{"compound": "barium zirconium hafnium oxide Ba₂ZrHfO₆", "space_group": "P4/mmm", "system": "neutral O vacancy (next to 2 Zr), supercell of 30 atoms", "method": "HSE06@PBE", "calculated largest spacing between adjacent energy levels near the Fermi level [eV]": 3.643, "calculated gap between the highest occupied and lowest unoccupied levels [eV]": 1.079}
{"compound": "tantalum niobium carbide TaNb₂C₃", "space_group": "I4/mmm", "system": "(001) surface, t_film = 13.4 Å", "method": "PBEsol+SOC", "electronic DOS in a window of about ±0.2 eV centered on the Fermi energy [states/eV per atom]": 0.324}
{"compound": "RuAl2", "space_group": "I4/mmm", "system": "(100) surface, 6.2 Å film", "method": "r2SCAN", "surface energy per unit area [J/m^2]": 2.68}
{"compound": "calcium cadmium bismuth oxide CaCdBi₄O₁₂", "space_group": "Pm", "method": "AM05", "m_h* (harmonic average over directions) [m_0]": 2.282}
{"compound": "Si2CGe", "space_group": "R3m", "system": "(11-20) surface, 3.4 Å film", "method": "PBE", "surface energy per unit area [J/m^2]": 0.44}
{"compound": "Cr", "system": "(001) film, ≈10 Å thick, Cr → Fe substitution at the outermost Cr sites", "method": "WC", "remark": "doubtful", "magnetic moment [μ_B/atom]": 0.50}
{"compound": "indium gallium aluminum phosphide InGaAlP₃", "space_group": "P3m1", "system": "Si substitutional on P (next to 1 Ga and 3 In), 1/12 substitution", "method": "HSE06", "remark": "doubtful", "M_tot per cell [μ_B]": 0.000, "maximum local spin moment [μ_B]": 0.000}
{"compound": "Al5PSbAs3", "space_group": "Cm", "method": "PET-OMat-S (machine-learned potential)", "G_H [GPa]": 38.52, "polycrystalline Young's modulus (Hill) [GPa]": 96.57, "maximum zone-centre vibrational frequency of the computational cell [1/cm]": 407.4, "mixing energy relative to Al₅PAs₄ and Al₅PSb₄ in the Imm2 structure [meV atom⁻¹]": 12.56, "VRH Poisson's ratio": 0.253, "H_V (empirical estimate) [GPa]": 5.817}
{"compound": "In₂SeS", "space_group": "P6₃mc", "method": "r2SCAN+D3(BJ)", "cell length a [angstrom]": 3.945, "unit-cell edge length c [angstrom]": 16.72}
{"compound": "MgGeN2", "space_group": "P3m1", "method": "PBEsol+D3", "enthalpy of formation [eV per atom]": -0.66}
{"compound": "Fe2Ni", "space_group": "P-3m1", "system": "(10-10) surface, 13.5 Å film", "method": "PW91", "calculated bandgap energy [eV]": 0.00}
{"compound": "intermetallic NiCuIn", "space_group": "P3m1", "method": "PET-OMat-S (machine-learned potential)", "elastic stiffness coefficient c11 [GPa]": 188.9, "elastic stiffness coefficient c12 [GPa]": 105.8, "elastic stiffness coefficient c13 [GPa]": 78.65, "elastic stiffness coefficient c33 [GPa]": 199.1, "elastic stiffness coefficient c44 [GPa]": 15.86}